r2SCAN+rVV10 run on NaNH2 (sodium amide) (C2/m, #12) finished: magnetic moment per atom = 0.00 μB/atom